Simulation summary

We ran RPBE on paired Mo and Si vacancies in tetragonal moly disilicide (space group I4/mmm, #139) (remark: the same calculation in r2SCAN missed its lab check on diffusion in compounds; uses lower magnetic states in which it wasn't relaxed; may not be converged with the cell's size) and found that its effective defect formation energy in the stoichiometric compound at 300 °C is 3.65 eV.